Calculations on Br on Se's site in free-standing monolayer 2H-MoSe2 with HSE06 (remark: such sites, shapes and spins missed their lab check) yield a total spin magnetization for charge state +1 of 0.0 μB, a nearest-neighbor distance of the Br atom (to Mo) in the +1 charge state of 2.57 Å, a Bader partial charge on the Br atom, cell charge +1 of -0.41 e, a total spin magnetization for charge state 0 of 1 μB, a nearest-neighbor distance of the Br atom (to Mo) in the 0 charge state of 2.59 Å and a Bader partial charge on the Br atom, cell charge 0 of -0.45 e.